DFT results

At the PBEsol on HSE06 geometries level, the (In_Hf + Zr_Hf) complex in monoclinic HfO₂ (defect charge 0, electron spin 1/2, point symmetry ~C1) shows a N↑ − N↓ summed over all Hf atoms of -0.03 electrons, a N↑ − N↓ summed over all In atoms of 0.00 electrons, a N↑ − N↓ summed over all O atoms of 1.02 electrons and a N↑ − N↓ summed over all Zr atoms of 0.00 electrons.

According to r2SCAN on HSE06 geometries, La on Hf's site next to a vacancy of O in HfZrO4 (Pc) (polar orthorhombic phase, Hf and Zr in alternate (001) planes, charge -2, spin 1/2, on the O site with 2 Hf and 1 Zr at a mean 2.11 Å, about C1 symmetry) has a N↑ − N↓ summed over all Hf atoms of 0.13 electrons, a N↑ − N↓ summed over all La atoms of 0.11 electrons, a N↑ − N↓ summed over all O atoms of 0.36 electrons and a N↑ − N↓ summed over all Zr atoms of 0.39 electrons.